PBE+D3 gives Sb substituting for Ge (site 5 of 6) in Sn2Ge3 in Cm (8.33% Sb) a N(E) within ~0.4 eV of EF of 0.163 states/eV per atom.
PBEsol gives Ta5NbC6 in P2/m a lattice constant a of 5.447 Å, a unit-cell edge length b of 3.140 Å, a c-axis length of 7.694 Å and a β (conventional cell) of 90.01 °.